formula  symmetry  functional  result
monoclinic Ti4AuZn5 intermetallic  C2/m  r2SCAN  plasma energy 3.07 eV; root-mean-square Fermi velocity 3.07 ×10⁵ m/s; figure of merit ρ0λ 16.9 ×10⁻¹⁶ Ω m²; minimum plasma frequency 2.21 eV; ħω_p (max) 4.22 eV; product of resistivity and electron mean free path along the most favourable axis 9.28 ×10⁻¹⁶ Ω m²
monoclinic U3Np2PuN6 (uranium neptunium plutonium nitride)  C2/m  HSE06  calculated energy gap 0.00 eV
cubic Na8SnSb4 (sodium tin antimonide)  Fd-3m  r2SCAN+rVV10  electron effective mass m* 0.23 m₀
tetragonal LaRh2GaAs (lanthanum rhodium gallium arsenide)  P4/nmm  r2SCAN  Bader partial charge averaged over La sites 1.59 e; Bader partial charge averaged over Rh sites -0.71 e; Bader partial charge averaged over Ga sites 0.20 e; Bader partial charge averaged over As sites -0.37 e